Simulation summary

Calculations on monoclinic BaInGe (C2/m, #12) with r2SCAN meta-GGA yield a Ba-site bond length averaged over the 12 nearest neighbours of 3.643 Å.